Al5Co2Ta (I4/mmm), at 3 gigapascals / DFT (PBEsol) / reflectance at 589 nm: 56.32 % / refractive index at 589 nm: 3.674 / extinction coefficient at 589 nm: 3.435 / refractive index at 193 nm: 1.650 / extinction coefficient at 193 nm: 2.680
CuAg (P4/mmm) / DFT (PBEsol) / reflectance at 589 nm: 75.03 % / refractive index at 589 nm: 0.847 / extinction coefficient at 589 nm: 3.187 / extinction coefficient at 193 nm: 1.343
AgAcSeO6 (P312) / rMS-RPBEl / reflectance at 589 nm: 24.15 % / refractive index at 589 nm: 1.620 / extinction coefficient at 589 nm: 1.296 / refractive index at 193 nm: 2.112 / extinction coefficient at 193 nm: 0.358
Ga3Cd3Si2SbO14 (P321) / G0W0+BSE / reflectance at 589 nm: 9.832 % / refractive index at 589 nm: 1.914